DFT results

| Formula | Symmetry | System | Theory | Remark | Result |
|---|---|---|---|---|---|
| RuCs4O4(100) surface | I4/m, no. 87 | 8.5 Å thick film | DFT-PBEsol | not the ground state | calculated band gap 0.3 eV |
| Ga2ZnMgSc4 | P4/mmm, no. 123 | - | DFT-r2SCAN | - | V/N 19 Å³ per atom |
| NbRu3Si2 | P4/mmm | Ta substituting for Nb, 1 in 4 | DFT-r2SCAN | - | DOS near EF (about ±0.4 eV) 0.495 states/eV per atom |
| ordered Mg0.5Zn0.5Pd | Immm, no. 71 | - | DFT-HSE06 | - | V/N 15 Å³ per atom |